rev-vdW-DF2 gives GeSc4STe6 [P-3m1] an energy of formation of -1.10 eV/atom.

r2SCAN meta-GGA gives AlGa6La [P4/mmm] ([110] axis strained uniaxially by +1%) a lattice constant a of 4.662 Å, a lattice constant c of 7.324 Å, a density of 6.095 g/cm³, a mean distance to the nearest neighbour of 2.652 Å, a shortest distance from Al to its first shell of neighbours of 2.666 Å and a longest distance from Al to its first shell of neighbours of 2.666 Å.

SOGGA11-X gives Cu2SiP2 [I-42d] a theoretical smallest direct gap of 0.408 eV.

r2SCAN meta-GGA gives MoSr3O6 [P2_1/c] (+1% isotropic strain within the (100) plane) a longest distance from O to its first shell of neighbours of 1.947 Å and a strain normal to the (100) plane of -1.057 %.

rVV10 predicts that W6TeS3 [Amm2] has a volume of 18.4 Å³/atom.

DFT-LDA gives Fe5Ge [P-3m1] (with the lattice vectors of Fe5Sn) a net moment of 1.79 μB/atom.

r2SCAN+D3(BJ) gives In2Bi2Sb2S9 [C2/m] a density of 5.368 g/cm³, a mean distance to the nearest neighbour of 2.625 Å, a lattice constant a of 20.27 Å, a lattice constant b of 3.867 Å, a lattice constant c of 9.535 Å and a β of the conventional cell of 102.5 °.

WC predicts that VNi4Si3 [Cmm2] (remark: doubtful: it includes the strain energy of another functional's geometry) has an energy of formation of -0.38 eV/atom.

MACE-MPA-0 (machine-learned potential) predicts that PbPdZr [F-43m] (with the lattice vectors of TiPdPb) has a bulk modulus of 152 GPa.

DFT (PBEsol) predicts that HfZrTiNi4As3P [Pm] (+1% biaxial strain in the (001) plane) has an energy relative to the unstrained cell of 2.226 meV/atom and a mean in-plane stress, positive in tension of 2.598 GPa.

HSE06 hybrid DFT predicts that ZnHgSSe [R3m] has a theoretical smallest direct gap of 0.728 eV.

SevenNet-0 (machine-learned potential) gives Rh7Cr3 [C2/m] (remark: not the ground state) a volume of 13.6 Å³/atom.